Computed values

Within r2SCAN on r2SCAN+rVV10 geometries, a C atom (in C3H8O3V; bonded to H, O and 2 C) of the adsorbed product of the step O-VO(OiPr)2* + H2O → O-VO(OH)(OiPr)* + iPrOH (earlier: VO(OiPr)3 binds at O-H and loses OiPr as iPrOH) on α-cristobalite SiO2(101) with 4.9 single silanols per nm² (coverage 0.61 per nm²) (remark: the product may have lower forms) is found to have a ground-state Bader charge of C of 0.46 e, a final-state Bader charge of C, including the core-hole charge of -0.58 e and a gain in QTAIM electron population of the adsorbate due to the core hole (exaggerates the charge transfer) of 0.12. Within r²SCAN, an O atom (bonded to 2 In and 2 Zn; 3.29 Å from the defect) at an O vacancy holding two H (charge +2; as one H on metal and a hydroxyl; the missing O was bonded to 2 In and 1 Zn; nearest metals In at 1.8 Å, Zn at 2.5 Å, Zn at 2.7 Å, In at 2.8 Å and Zn at 3.2 Å) in amorphous In-Ga-Zn oxide (In:Ga:Zn = 2:1:2) (remark: not checked against measurements; a learned potential made the glass; the structure isn't a minimum in HSE06; includes a lasting rearrangement of the glass; without the cell's charged background, about 0.2 eV higher per unit of positive charge; with the core hole its sign may differ) is found to have an initial-state O 1s core-level binding energy shift relative to the O average in the defect-free film of 0.12 eV and an O 1s BE shift (initial state only, same atom, defective minus pristine) of 0.08 eV. O_Se + O_Se (top–bottom nearest neighbors) in MoSe$_2$ (2H, free-standing monolayer) was studied in rev-vdW-DF2 (remark: a lower bound, as the guest's own compounds aren't counted; not checked against measurements), where its formation energy of the neutral defect under Mo-rich conditions, with μ_O referenced to O$_2$ gas equals -5.29 eV and its formation energy of the neutral defect under Se-rich conditions, with μ_O referenced to O$_2$ gas equals -3.45 eV. Within r2SCAN+rVV10//rev-vdW-DF2, the reaction Rh(CH2CHCH2)(CO)2* → Rh(CH2CHCH)(CO)2* + H* on Rh(111) precovered with 9.9 H per nm² (1.01 nm² cell) (remark: the same calculation in rev-vdW-DF2 missed its lab check on clean surfaces' barriers; the barrier may be too high, as the path starts above the reactants' lowest state; the slab's lower magnetic state isn't used) is found to have an activation barrier relative to the adsorbed reactant of 1.03 eV, a TS energy vs. gas-phase reactant of -2.49 eV and a transition-state energy relative to that on the clean surface, both referenced to the gas phase of 0.72 eV. Within RPBE, Mg migration along the hcp Ru (10-12)[1-210] symmetric tilt GB (remark: the same calculation in r2SCAN missed its lab check) is found to have a segregation energy, E$_{seg}$, with respect to the most stable bulk site in Ru (negative for attraction) of -0.58 eV. monoclinic (P21/c) HfO2 with Ba on 6.25% of the cation sites and compensating vacancies on 3.12% of the O sites (clamped to the polar phase's (111) plane at +2% biaxial strain, in its own lowest orientation, one quasi-random Hf30Ba2O62 cell) was studied in LDA (remark: not checked against measurements; the monoclinic phase is strongly distorted), where its ΔE relative to the polar Pca2_1 film equals 47.6 meV per formula unit. subsurface N (interstitial) at stepped Mo(321) (least strongly bound atom of the N adlayer (10.8 nm⁻², 6 per cell), lowest-energy site at a depth of up to 2.15 Å, other adatoms remaining on the surface) was studied in rev-vdW-DF2 (remark: metastable, as a structure with another adatom moved lies lower), where its frequency ν of the softest of the three localized N modes with the host held fixed equals 442 cm^-1, its wavenumber ν̃ of the second highest of three localised nitrogen vibrations in a static lattice equals 514 cm^-1 and its highest of three vibrational eigenfrequencies with only the N atom free to move equals 727 cm^-1. Within HSE06+D3(BJ)//r2SCAN+rVV10, Al_4 cluster supported on a MoTe$_2$ monolayer (not reacted with the substrate) (remark: the same calculation in r2SCAN+rVV10 missed its lab check; the program warned about an electronic state) is found to have a relative energy of the upright or heaped isomer with respect to the flat-lying isomer of 0.56 eV.